{"formula": "Pd impurity in the Σ7 (0001) twist GB of hcp Ru", "case": "area per solute atom of 1.33 nm²", "xc": "RPBE", "remark": "the same calculation in r2SCAN missed its lab check", "lowest segregation energy, referenced to a substitutional site in bulk Ru (negative values favour segregation) [eV]": -0.41}